Within PET-OMat, harmonic, on a structure that the potential relaxed and DFT didn't, Nb3SbS6 (space group R3m) is found to have a lowest Γ-point optical phonon frequency from a machine-learned potential (negative if imaginary) of 6 cm^-1, a highest Γ-point phonon frequency without LO-TO splitting (machine-learning potential) of 406 cm^-1, a lowest cell-doubling zone-boundary phonon frequency (MLIP, imaginary modes shown as negative) of 6 cm^-1, an imaginary soft-mode frequency from an ML potential (most negative value, 0 if none) of 0 cm^-1, an upper limit of the phonon spectrum predicted by an ML potential of 406 cm^-1 and a first moment of the normalised phonon DOS from a machine-learned potential of 240 cm^-1.
Within DFT-r2SCAN, Mn4NbHf (space group P63mc) is found to have a formation energy from the elements of -0.12 eV atom⁻¹.
NaFe4In2SbO12 (space group Pmma) was studied in r2SCANh, where its V/N equals 11.6 Å³/atom.
BaCo2NbN3 (space group Pmc21) was studied in DFT-r2SCAN (remark: the magnetic order is undecided), where its site magnetic moment (max.) equals 2.10 Bohr magnetons, its Js equals 0.36 T, its abs(P(EF)) equals 0.00 % and its FM stabilisation energy against the most favourable competing order equals -17 meV per magnetic atom.
Within r2SCAN+rVV10, In2SnO5 (space group P-1) is found to have a V/N of 12.5 Å³/atom.
FeCdBiSrO6 (space group P21) was studied in r2SCAN+U, where its crystal density equals 7.33 g/cm^3 and its signed distance to the hull of all other phases (positive above) equals 37 meV/atom.
Within DFT-r2SCAN, PtGeO4 (space group P-421m) (without spin polarization) is found to have a crystal density of 9.09 g/cm^3 and an E_coh per atom of 4.71 eV atom⁻¹.
Within r2SCAN+D4, tellurium disulfide (TeS2) (space group C2) is found to have a V/N of 27.6 Å³/atom.
RhAuGe2S6 (space group C2/c) was studied in r2SCAN+rVV10, where its formation energy from the elements equals -0.37 eV atom⁻¹.
Within DFT-r2SCAN, PtNbGe (space group Pnma) is found to have a formation energy from the elements of -0.58 eV atom⁻¹.
Within r2SCAN+rVV10, HfInNaGeTe6 (space group C2) (without spin polarization) is found to have a crystal density of 5.76 g/cm^3 and an E_coh per atom of 3.44 eV atom⁻¹.
Na5MnOF5 (space group R3m) was studied in r2SCAN+U, where its site magnetic moment (max.) equals 3.98 Bohr magnetons, its Js equals 0.00 T and its FM stabilisation energy against the most favourable competing order equals -128 meV per magnetic atom.
Within r2SCAN+rVV10, Be4HgSe5 (space group Cc) is found to have a crystal density of 5.52 g/cm^3, a signed distance to the hull of all other phases (positive above) of 48 meV/atom and an E_coh per atom of 3.74 eV atom⁻¹.
Pt2Se (space group P21/m) was studied in r2SCAN+rVV10, where its crystal density equals 14.22 g/cm^3, its signed distance to the hull of all other phases (positive above) equals 91 meV/atom, its E_coh per atom equals 5.16 eV atom⁻¹ and its Fermi-level density of states equals 0.88 per eV per atom.
IrRhMn (space group P4/mmm) was studied in DFT-r2SCAN, where its bulk elastic modulus equals 234 GPa.
Within DFT-r2SCAN, the (331) surface of NiSi2 (space group Fm-3m) (no spin) is found to have a work function Φ of 4.80 eV. Experimentally, NiSi2 (Fm-3m) has a work function of 5.03 eV.